First-principles data

formula, symmetry, method, result
Ni₂MnFe₃(PO₄)₆, "R3, #146", r2SCAN+U, saturation magnetic polarisation Js 0.58 T; spin polarization P at the Fermi energy 58 %
Tl₂NbBr₂Cl₄, "C2/m, #12", r2SCAN+rVV10, largest sphere-integrated spin magnetic moment 0.61 μ_B
V5O12, C2, r2SCAN+U, V 3d orbital occupancy per atom 2.9; DOS-weighted average of E − E_VBM over occupied V 3d states -4.15 eV; O 2p orbital occupancy per atom 4.7; DOS-weighted average of E − E_VBM over occupied O 2p states -3.29 eV
RbKPu2Cl8, P2/m, r2SCAN+rVV10, calculated Eg 1.1 eV
Ta₃Mo, "P2₁/m, #11", DFT (r2SCAN), formation energy -0.1 eV/atom
YCoIn5, P4/mmm, DFT (r2SCAN), absorption cross section per unit volume of a small sphere in water from 400 to 700 nm 11 μm²/μm³; absorption cross section per unit volume of a small sphere in water from 700 to 1350 nm 4.6 μm²/μm³
otavite (CdCO3), R-3c, hybrid DFT (HSE06), calculated Eg 4.7 eV
InSiO3, P-31m, DFT (r2SCAN), shear elastic modulus 55.8 GPa; Young's modulus E 147 GPa; Poisson's coefficient ν 0.32; mass density 4.75 g/cm³; bulk modulus 130 GPa; elastic anisotropy index Aᵁ 2.8
PdCuAg14, Amm2, DFT (r2SCAN), Pd 4d orbital occupancy per atom 9.6; DOS-weighted average of E − EF over occupied Pd 4d states -2.21 eV; Cu 3d orbital occupancy per atom 9.8; DOS-weighted average of E − EF over occupied Cu 3d states -2.21 eV; Ag 4d orbital occupancy per atom 9.9; DOS-weighted average of E − EF over occupied Ag 4d states -4.73 eV
K₄I₃Cl, "Cmmm, #65", r2SCAN+rVV10, K 3p orbital occupancy per atom 6.0; DOS-weighted average of E − E_VBM over occupied K 3p states -12.39 eV; I 5p orbital occupancy per atom 5.7; DOS-weighted average of E − E_VBM over occupied I 5p states -0.76 eV; Cl 3p orbital occupancy per atom 5.8; DOS-weighted average of E − E_VBM over occupied Cl 3p states -1.63 eV
Ti₄CN₃, "P2/c, #13", DFT (r2SCAN), Ti 3d partial density of states at the Fermi level per eV per Ti atom 0.54; C 2p partial density of states at the Fermi level per eV per C atom 0.078; N 2p partial density of states at the Fermi level per eV per N atom 0.096
CaRuB, P-6m2, DFT (r2SCAN), V/N 16 Å³/atom
Ca₃Au₂Al₉, "Immm, #71", DFT (r2SCAN), Fermi-level DOS including spin-orbit effects 0.34 per eV per atom
HoAgPb, P63mc, DFT (r2SCAN), Pb 6p orbital occupancy per atom 3.3; DOS-weighted average of E − EF over occupied Pb 6p states -2.66 eV
HgTl₂Pb₂, "I4/mmm, #139", DFT (r2SCAN), real part of the dielectric constant at a wavelength of 633 nm -22; ε2 at 633 nm 26
AgHg₂InTe₄, "I-42m, #121", HSE06+SOC, "smallest principal electron effective mass 0.035 m₀; maximum electron effective mass m*e,max over all directions 0.036 m₀; me* (DOS) 0.029 m₀; NC (300 K) 1.2e+17 cm^-3; mh 0.47 m₀; smallest eigenvalue of the hole effective mass tensor 0.46 m₀"
GdIrSi, "Pnma, #62", DFT (r2SCAN), saturation magnetic polarisation Js 1.54 T; spin polarization P at the Fermi energy 14 %
Cs₂KBi, "P6₃/mmc, #194", hybrid DFT (HSE06), calculated Eg 0.5 eV
Na6WO6, R-3, DFT (r2SCAN), atomisation energy per atom including spin-orbit effects 4.37 eV/atom
SrCeO2I, Cmcm, r2SCAN+U, me* (DOS) 1.5 m₀; NC (300 K) 4.4e+19 cm^-3; energy separation to the next conduction band of the same spin 0.04 eV; spin splitting between the conduction band edges 0.03 eV; mh 28 m₀; density-of-states mass md* for holes 9.1 m₀
DyCo₁₂B₆, "R-3m, #166", DFT (r2SCAN), g(EF) 0.58 per eV per atom
TbErSe₂Br₂, "Pmm2, #25", r2SCAN+rVV10, hole effective mass along the a axis 0.44 m₀; effective mass of holes in the b direction 0.62 m₀
Sr2ZrPt4Ga3, P-4m2, DFT (r2SCAN), size of the Zr NMR quadrupolar coupling CQ 22.2 MHz; highest NQR transition frequency for Zr 6.67 MHz
LiAcO(TeO₃), "P2₁/m, #11", DFT (r2SCAN), electron effective mass along the b axis 2.9 m₀; electron effective mass me* at 4° to [101] 4.3 m₀; electron effective mass me* at 10° to [10−1] 6.2 m₀